Simulation summary

crystal, space group, case, theory, remark, result
W2Ir9Pt, P4/mmm, "neutral Ir vacancy (site 3 of 4), 48-atom cell", DFT-HSE06, -, DOS within ~0.4 eV of EF 0.483 states/eV per atom
Hf4PdCu, No. 123, "neutral H interstitial, periodic cell with 54 atoms", AM05, -, DOS within ~0.4 eV of EF 0.647 states/eV per atom
TiRuAgAl, No. 119, "(100) facet, 3.7 Å slab", r2SCAN+rVV10, -, surface energy per unit area 1.75 J/m^2
Zn5STe4, Cm, "I substituting for Te (site 2 of 2), 1 in 12", optB86b-vdW, doubtful: it includes the strain energy of another functional's geometry, ΔE_sub 0.75 eV